First-principles data

Compound	Case	Functional	Remark	Thermodynamic threshold energy at 0 K [eV]
gas-phase dissociative ionization e⁻ + CH3C≡CH → C2H + CH3⁺ + 2 e⁻	parent molecule: propyne	B2GP-PLYP-D3(BJ)//ωB97X-D3(BJ)	this method's mean absolute error is over its lab check's limit	15.26
gas-phase dissociative electron attachment e⁻ + SiCpF → SiCp + F⁻	-	r2SCAN-D4//ωB97X-D3(BJ)	not checked against measurements	2.90
electron-induced heterolytic cleavage MoO2Cl(NH2) → MoO2(NH2)⁺ + Cl⁻ in the gas phase	-	r2SCAN-D4//ωB97X-D3(BJ)	not checked against measurements	9.29
gas-phase dissociative ionization e⁻ + W(NtBu)2(NMe2) → W(NtBu)2 + NMe2⁺ + 2 e⁻	-	B2GP-PLYP-D3(BJ)//ωB97X-D3(BJ)	not checked against measurements; a ground state's spin is unsure; the ion is taken intact, though it has a lower isomer	12.82
gas-phase dissociative ionization e⁻ + In(CH2tBu)Cl2 → In(CH2tBu)Cl⁺ + Cl + 2 e⁻	-	ωB97M-V//ωB97X-D3(BJ)	not checked against measurements	10.52
dissociative electron attachment to gas-phase MoOCl(NH2) yielding O⁻ and MoCl(NH2)	-	PBE0-D3(BJ)//ωB97X-D3(BJ)	not checked against measurements; a ground state's spin is unsure	4.93
gas-phase ion-pair formation e⁻ + Si(vinyl)Cl3 → Si(vinyl)Cl2⁺ + Cl⁻ + e⁻	-	B2GP-PLYP-D3(BJ)//ωB97X-D3(BJ)	not checked against measurements	8.22
gas-phase dissociative electron attachment e⁻ + Rh(allyl)3 → Rh(allyl)2 + allyl⁻	-	PBE0-D3(BJ)//ωB97X-D3(BJ)	not checked against measurements	1.56
gas-phase dissociative electron attachment e⁻ + MoCpF2 → MoF2 + Cp⁻	-	r2SCAN-D4//ωB97X-D3(BJ)	not checked against measurements; a ground state's spin is unsure	1.76
gas-phase dissociative electron attachment e⁻ + InMe3(NMe3) → InMe2(NMe3)⁻ + CH3	-	PBE0-D3(BJ)//ωB97X-D3(BJ)	not checked against measurements	1.97
gas-phase ion-pair formation e⁻ + AlH2(OiPr) → AlH(OiPr)⁺ + H⁻ + e⁻	-	ωB97M-V//ωB97X-D3(BJ)	not checked against measurements	9.44
the gas-phase dissociative ionization e⁻ + RhH(CO)3 → RhH(CO)2 + CO⁺ + 2 e⁻	-	ωB97M-V//ωB97X-D3(BJ)	not checked against measurements	15.61
the gas-phase dissociative ionization e⁻ + SnCl4(PMe3) → SnCl3(PMe3)⁺ + Cl + 2 e⁻	-	ωB97M-V//ωB97X-D3(BJ)	not checked against measurements	9.64
dissociative electron attachment to gas-phase GeF(OH)2 yielding F⁻ and Ge(OH)2	-	PBE0-D3(BJ)//ωB97X-D3(BJ)	not checked against measurements	-0.11
gas-phase electron-impact dissociative ionization e + WCl(OH) → W(OH)⁺ + Cl + 2e	-	ωB97M-V//ωB97X-D3(BJ)	not checked against measurements; a ground state's spin is unsure	12.42
the gas-phase dissociative ionization e⁻ + GaMe3 → GaMe2⁺ + CH3 + 2 e⁻	-	CCSD(T)//ωB97X-D3(BJ)	not checked against measurements	9.22